Simulation summary

According to HSE06 + SOC, the InAs<sub>0.625</sub>Sb<sub>0.375</sub>/InAs<sub>0.9375</sub>Sb<sub>0.0625</sub> interface (substrate: GaSb(001)) (remark: a layer has next to no gap) has a conduction band offset ΔE<sub>c</sub> (positive if lower in the first layer) of -0.162 eV, a valence band offset ΔE<sub>v</sub> (positive if lower in the second layer) of 0.349 eV, a calculated E<sub>g</sub>(first layer) of 0.0221 eV and a calculated E<sub>g</sub>(second layer) of 0.208 eV.
According to HSE06 + SOC, GaAs/Al0.25Ga0.75As0.6875Sb0.3125 on GaAs(001) has a conduction band offset ΔE<sub>c</sub> (positive if lower in the first layer) of 0.301 eV, a valence band offset ΔE<sub>v</sub> (positive if lower in the second layer) of -0.360 eV, a calculated E<sub>g</sub>(first layer) of 1.30 eV and a calculated E<sub>g</sub>(second layer) of 1.25 eV.
According to HSE06 + SOC, the Ge/Al<sub>0.25</sub>Ga<sub>0.75</sub>As<sub>0.9375</sub>P<sub>0.0625</sub> interface (substrate: Ge(110)) (remark: this method failed a lab check: barrier for electrons) has a conduction band offset ΔE<sub>c</sub> (positive if lower in the first layer) of 0.176 eV.
At the HSE06 + SOC level, the In<sub>0.75</sub>Al<sub>0.25</sub>As<sub>0.3125</sub>P<sub>0.125</sub>Sb<sub>0.5625</sub>/Cd<sub>0.75</sub>Mg<sub>0.25</sub>Te interface (substrate: MgSe<sub>0.1875</sub>Te<sub>0.8125</sub>(110)) (remark: this method failed a lab check: barrier for electrons) shows a conduction band offset ΔE<sub>c</sub> (positive if lower in the first layer) of 0.877 eV.
At the HSE06 + SOC level, the MgS<sub>0.9375</sub>Te<sub>0.0625</sub>/Zn<sub>0.0625</sub>Cd<sub>0.9375</sub>S interface (substrate: GaAs(001)) shows a conduction band offset ΔE<sub>c</sub> (positive if lower in the first layer) of -1.40 eV, a valence band offset ΔE<sub>v</sub> (positive if lower in the second layer) of -0.133 eV, a calculated E<sub>g</sub>(first layer) of 3.63 eV and a calculated E<sub>g</sub>(second layer) of 2.10 eV.
According to a dielectric-dependent hybrid + SOC, the PbSn<sub>0.5</sub>Ti<sub>0.5</sub>O<sub>3</sub>/K<sub>0.5</sub>Na<sub>0.5</sub>SbO<sub>3</sub> interface (substrate: K<sub>0.5</sub>Na<sub>0.5</sub>SbO<sub>3</sub>(001)) (remark: this method failed a lab check: barrier for electrons) has a conduction band offset ΔE<sub>c</sub> (positive if lower in the first layer) of -2.02 eV.
At the HSE06 + SOC level, MgS/Hg0.125Mg0.875S on GaAs(110) shows a conduction band offset ΔE<sub>c</sub> (positive if lower in the first layer) of -0.690 eV, a valence band offset ΔE<sub>v</sub> (positive if lower in the second layer) of -0.420 eV, a calculated E<sub>g</sub>(first layer) of 4.53 eV and a calculated E<sub>g</sub>(second layer) of 3.42 eV.
At the HSE06 + SOC level, the Zn<sub>0.625</sub>Cd<sub>0.375</sub>S<sub>0.125</sub>Te<sub>0.875</sub>/Cd<sub>0.5625</sub>Mg<sub>0.4375</sub>Se interface (substrate: GaSb(001)) shows a conduction band offset ΔE<sub>c</sub> (positive if lower in the first layer) of -0.317 eV, a valence band offset ΔE<sub>v</sub> (positive if lower in the second layer) of 1.09 eV, a calculated E<sub>g</sub>(first layer) of 1.40 eV and a calculated E<sub>g</sub>(second layer) of 2.17 eV.
According to HSE06 + SOC, the In<sub>0.75</sub>Ga<sub>0.25</sub>As/In<sub>0.125</sub>Ga<sub>0.875</sub>As interface (substrate: In<sub>0.875</sub>Al<sub>0.125</sub>P(110)) has a conduction band offset ΔE<sub>c</sub> (positive if lower in the first layer) of 0.0909 eV, a valence band offset ΔE<sub>v</sub> (positive if lower in the second layer) of 0.0889 eV, a calculated E<sub>g</sub>(first layer) of 0.490 eV and a calculated E<sub>g</sub>(second layer) of 0.670 eV.
At the HSE06 + SOC level, Al0.3125Ga0.6875As/Al0.1875Ga0.8125As on GaP0.5625Sb0.4375(001) shows a conduction band offset ΔE<sub>c</sub> (positive if lower in the first layer) of -0.106 eV, a valence band offset ΔE<sub>v</sub> (positive if lower in the second layer) of -0.0742 eV, a calculated E<sub>g</sub>(first layer) of 1.53 eV and a calculated E<sub>g</sub>(second layer) of 1.35 eV.
According to HSE06 + SOC, the Zn<sub>0.625</sub>Mg<sub>0.375</sub>S<sub>0.9375</sub>Te<sub>0.0625</sub>/Al<sub>0.4375</sub>Ga<sub>0.5625</sub>As interface (substrate: GaAs(110)) (remark: this method failed a lab check: barrier for electrons) has a conduction band offset ΔE<sub>c</sub> (positive if lower in the first layer) of 0.362 eV.
At the HSE06 + SOC level, the In<sub>0.5</sub>Ga<sub>0.5</sub>As/In<sub>0.875</sub>Ga<sub>0.125</sub>As<sub>0.3125</sub>P<sub>0.6875</sub> interface (substrate: InP(001)) shows a conduction band offset ΔE<sub>c</sub> (positive if lower in the first layer) of 0.148 eV, a valence band offset ΔE<sub>v</sub> (positive if lower in the second layer) of 0.265 eV, a calculated E<sub>g</sub>(first layer) of 0.652 eV and a calculated E<sub>g</sub>(second layer) of 1.06 eV.
Experiment gives the interface of AlP with GaP (zincblende) a valence band offset of 0.55 eV (GaP's edge is the higher). At the HSE06 + SOC level, the AlP/GaP interface (substrate: AlAs<sub>0.36</sub>P<sub>0.64</sub>(001)) shows a conduction band offset ΔE<sub>c</sub> (positive if lower in the first layer) of 0.454 eV, a valence band offset ΔE<sub>v</sub> (positive if lower in the second layer) of -0.634 eV, a calculated E<sub>g</sub>(first layer) of 2.11 eV and a calculated E<sub>g</sub>(second layer) of 1.93 eV.
According to HSE06 + SOC, the In<sub>0.375</sub>Ga<sub>0.625</sub>As/InAs<sub>0.1875</sub>P<sub>0.8125</sub> interface (substrate: InP(001)) has a conduction band offset ΔE<sub>c</sub> (positive if lower in the first layer) of 0.209 eV, a valence band offset ΔE<sub>v</sub> (positive if lower in the second layer) of 0.356 eV, a calculated E<sub>g</sub>(first layer) of 0.602 eV and a calculated E<sub>g</sub>(second layer) of 1.17 eV.
According to HSE06 + SOC, InAs0.9375P0.0625/In0.1875Ga0.8125Sb on GaSb(001) has a conduction band offset ΔE<sub>c</sub> (positive if lower in the first layer) of 0.768 eV, a valence band offset ΔE<sub>v</sub> (positive if lower in the second layer) of -0.646 eV, a calculated E<sub>g</sub>(first layer) of 0.303 eV and a calculated E<sub>g</sub>(second layer) of 0.425 eV.
According to HSE06 + SOC, the ZnSe<sub>0.6875</sub>Te<sub>0.3125</sub>/Hg<sub>0.0625</sub>Mg<sub>0.9375</sub>S interface (substrate: ZnSe(110)) has a conduction band offset ΔE<sub>c</sub> (positive if lower in the first layer) of -0.0398 eV, a valence band offset ΔE<sub>v</sub> (positive if lower in the second layer) of 1.89 eV, a calculated E<sub>g</sub>(first layer) of 1.94 eV and a calculated E<sub>g</sub>(second layer) of 3.79 eV.
At the HSE06 + SOC level, the InP/Zn<sub>0.625</sub>Cd<sub>0.375</sub>S<sub>0.0625</sub>Se<sub>0.9375</sub> interface (substrate: InP(110)) (remark: this method failed a lab check: barrier for electrons) shows a conduction band offset ΔE<sub>c</sub> (positive if lower in the first layer) of -0.0274 eV.
At the HSE06 + SOC level, the In<sub>0.1875</sub>Al<sub>0.75</sub>Ga<sub>0.0625</sub>As<sub>0.9375</sub>P<sub>0.0625</sub>/AlAs interface (substrate: GaAs(110)) shows a conduction band offset ΔE<sub>c</sub> (positive if lower in the first layer) of -0.0388 eV, a valence band offset ΔE<sub>v</sub> (positive if lower in the second layer) of 0.220 eV, a calculated E<sub>g</sub>(first layer) of 1.79 eV and a calculated E<sub>g</sub>(second layer) of 1.97 eV.
At the HSE06 + SOC level, the Si<sub>0.84375</sub>Ge<sub>0.15625</sub>/Si<sub>0.90625</sub>Sn<sub>0.09375</sub> interface (substrate: Ge(001)) shows a conduction band offset ΔE<sub>c</sub> (positive if lower in the first layer) of 0.0728 eV, a valence band offset ΔE<sub>v</sub> (positive if lower in the second layer) of -0.0220 eV and a calculated E<sub>g</sub>(first layer) of 0.510 eV.
According to HSE06 + SOC, the AlAs/Al<sub>0.4375</sub>Ga<sub>0.5625</sub>As interface (substrate: GaAs(001)) has a conduction band offset ΔE<sub>c</sub> (positive if lower in the first layer) of 0.278 eV, a valence band offset ΔE<sub>v</sub> (positive if lower in the second layer) of -0.334 eV, a calculated E<sub>g</sub>(first layer) of 1.97 eV and a calculated E<sub>g</sub>(second layer) of 1.92 eV.
At the HSE06 + SOC level, Zn0.625Cd0.375Se0.875Te0.125/MgSe on InP(001) shows a conduction band offset ΔE<sub>c</sub> (positive if lower in the first layer) of 0.808 eV, a valence band offset ΔE<sub>v</sub> (positive if lower in the second layer) of 1.11 eV, a calculated E<sub>g</sub>(first layer) of 1.61 eV and a calculated E<sub>g</sub>(second layer) of 3.52 eV.
According to HSE06 + SOC, the Si<sub>0.5625</sub>Ge<sub>0.4375</sub>/Si<sub>0.90625</sub>Sn<sub>0.09375</sub> interface (substrate: Si(110)) has a conduction band offset ΔE<sub>c</sub> (positive if lower in the first layer) of -0.241 eV, a valence band offset ΔE<sub>v</sub> (positive if lower in the second layer) of 0.0399 eV, a calculated E<sub>g</sub>(first layer) of 0.752 eV and a calculated E<sub>g</sub>(second layer) of 0.550 eV.
At the HSE06 + SOC level, the In<sub>0.9375</sub>Ga<sub>0.0625</sub>As/In<sub>0.6875</sub>Ga<sub>0.3125</sub>As interface (substrate: InAs(001)) shows a conduction band offset ΔE<sub>c</sub> (positive if lower in the first layer) of 0.0153 eV, a valence band offset ΔE<sub>v</sub> (positive if lower in the second layer) of -0.0871 eV, a calculated E<sub>g</sub>(first layer) of 0.277 eV and a calculated E<sub>g</sub>(second layer) of 0.205 eV.
At the HSE06 + SOC level, In0.5625Ga0.4375As0.8125P0.1875/GaAs0.8125P0.1875 on GaAs(001) shows a conduction band offset ΔE<sub>c</sub> (positive if lower in the first layer) of 0.403 eV, a valence band offset ΔE<sub>v</sub> (positive if lower in the second layer) of 0.168 eV, a calculated E<sub>g</sub>(first layer) of 0.889 eV and a calculated E<sub>g</sub>(second layer) of 1.46 eV.